DFT results

tetragonal TaGe2 (space group I4/mmm)
functional: WC
remark: doubtful: it includes the strain energy of another functional's geometry
E − E(P6222): 43.98 meV per atom